First-principles data

We ran r2SCAN on HSE06 geometries on Zr on Y's site next to a vacancy of O in cubic Y2O3 [Ia-3] (charge 0, spin 1/2, on the Y site with 6 O at a mean 2.28 Å, about C1 symmetry, nucleus: Y with 5 O at 2.26 to 2.32 Å, 3.75 Å from the atom with the most spin) (remark: the isotropic part lacks core polarization) and found that its ⁸⁹Y isotropic hyperfine coupling constant is -71.2 MHz and its ⁸⁹Y dipolar hyperfine coupling constant T (A∥ = A_iso + 2T) is -4.28 MHz.